{"formula": "monoclinic Na2SnIrO6", "sg": "#14", "xc": "DFT-r2SCAN", "shear modulus [GPa]": 83, "elastic modulus (E) [GPa]": 209}
{"formula": "tetragonal Cs2InBi", "sg": "#110", "xc": "r2SCAN+rVV10", "magnetic moment per atom [Bohr magnetons per atom]": 0.0}
{"formula": "hexagonal TaCoAs2", "sg": "#194", "xc": "DFT-r2SCAN", "formation energy from the elements [eV/atom]": -0.4}
{"formula": "orthorhombic MnRhO2(SeO3)", "sg": "#33", "xc": "r2SCAN+U+rVV10", "formation energy from the elements [eV/atom]": -1.2}
{"formula": "CsInO2", "sg": "I-42d", "xc": "r2SCAN+rVV10", "formation energy from the elements [eV/atom]": -1.7}
{"formula": "orthorhombic Ti2NiGe2", "sg": "#71", "xc": "DFT-r2SCAN", "cell volume per atom [Å³/atom]": 15}
{"formula": "triclinic La2Rh3C2", "sg": "#1", "xc": "the learned potential PET-MAD, at its own relaxed structure and not DFT's", "equilibrium volume predicted by a machine-learned interatomic potential [Å³/atom]": 17.09, "ML-potential energy of formation for structures optimised with the same potential [eV/atom]": -0.391, "machine-learned force field energy above the hull of competing phases at MLFF-optimised geometries [meV atom⁻¹]": 180}
{"formula": "rhombohedral NbCr2C2(01-18) surface", "sg": "#166", "xc": "DFT-r2SCAN", "γ_surf [J m-2]": 1.8}
{"formula": "Ga2O", "sg": "P21/c", "xc": "DFT-r2SCAN", "formation energy from the elements [eV/atom]": -1.1, "experiment": "Ga2O (phase not stated): formation enthalpy -85 kcal/mol (298 K)"}
{"formula": "hexagonal Zr5Pb3O(0001) surface", "sg": "#193", "xc": "DFT-r2SCAN", "γ_surf [J m-2]": 1.1}
{"formula": "orthorhombic Pd2Se", "sg": "#62", "xc": "PBEsol+DMFT at 600 K with a fixed double counting, paramagnetic", "paramagnetic DMFT band gap [eV]": 0.0, "DFT+DMFT mass enhancement factor": 1.08, "DMFT electronic specific heat coefficient per formula unit [mJ/(mol K²)]": 4.4, "largest instantaneous local magnetic moment along one axis from DMFT [μB]": 0.79, "maximum persistent local magnetic moment along one axis in the paramagnetic state (DMFT) [μB]": 0.05, "experiment": "Pd2Se (phase not stated): band gap 0 eV (a metal, no gap)"}
{"formula": "MoPd5Te", "sg": "P4/mmm", "xc": "DFT-r2SCAN", "formation energy from the elements [eV/atom]": -0.1}
{"formula": "monoclinic Ga2TeF4", "sg": "#4", "xc": "r2SCAN+rVV10", "magnetic moment per atom [Bohr magnetons per atom]": 0.0}
{"formula": "orthorhombic Zr3O", "sg": "#36", "xc": "DFT-PBEsol", "K_0 [GPa]": 140}
{"formula": "trigonal Mo3CrFe6Ge2", "sg": "#156", "xc": "DFT-r2SCAN", "magnetic moment per atom [Bohr magnetons per atom]": 1.3}
{"formula": "hexagonal Ta2Fe3Co", "sg": "#194", "xc": "DFT-r2SCAN", "largest local moment [μB]": 2.48, "magnetisation μ_0M [T]": 1.19, "magnitude of the spin polarisation P at the Fermi energy [%]": 3, "energy advantage of parallel spin alignment over the best alternative arrangement [meV per magnetic atom]": 9}
{"formula": "cubic Nb6BiSb(210) surface", "sg": "#210", "xc": "DFT-r2SCAN", "γ_surf [J m-2]": 2.0}
{"formula": "orthorhombic ZnFeOCl3", "sg": "#59", "xc": "r2SCAN+U+rVV10", "D_calc [g/cm³]": 3.40, "formation energy ΔE_cp relative to the most competing phases [meV atom⁻¹]": 15}
{"formula": "trigonal Cr9Si7", "sg": "#149", "xc": "DFT-r2SCAN", "formation energy from the elements [eV/atom]": -0.1}
{"formula": "orthorhombic Ca3TiOS4", "sg": "#58", "xc": "DFT-r2SCAN", "D_calc [g/cm³]": 2.81, "formation energy ΔE_cp relative to the most competing phases [meV atom⁻¹]": 147, "atomisation energy per atom [eV/atom]": 5.14}
{"formula": "Cr2N", "sg": "P-31m", "case": "double counting: following, bands: pbesol, kelvin: 600", "xc": "PBEsol+DMFT at 600 K, paramagnetic", "paramagnetic DMFT band gap [eV]": 0.0, "DFT+DMFT mass enhancement factor": 2.03, "DMFT electronic specific heat coefficient per formula unit [mJ/(mol K²)]": 20.8, "long-time μ_loc (DMFT) [μB]": 0.89, "DMFT local moment μ_loc (instantaneous) [μB]": 2.24, "experiment": "Cr2N (P-31m): band gap 0 eV (metallic, no gap)"}
{"formula": "orthorhombic Fe2IrBe", "sg": "#74", "xc": "revTPSS", "largest local moment [μB]": 2.39, "magnetisation μ_0M [T]": 1.26, "magnitude of the spin polarisation P at the Fermi energy [%]": 20, "energy advantage of parallel spin alignment over the best alternative arrangement [meV per magnetic atom]": 23}
{"formula": "tetragonal HfMo2Mn", "sg": "#129", "xc": "DFT-r2SCAN", "cell volume per atom [Å³/atom]": 17}
{"formula": "hexagonal SrCrC2", "sg": "#194", "xc": "DFT-PBEsol", "cell volume per atom [Å³/atom]": 13}